{"compound": "wurtzite aluminum nitride", "system": "N vacancy, charge -2, spin 1/2, about Cs symmetry, nucleus: Al with 3 N at 1.93 to 1.96 Å, 2.74 Å from the atom with the most spin", "method": "PBEsol on HSE06 geometries", "quadrupole coupling eQVzz/h of ²⁷Al [MHz]": -7.93, "net spin on the atom (in its Voronoi cell) [electrons]": 0.062}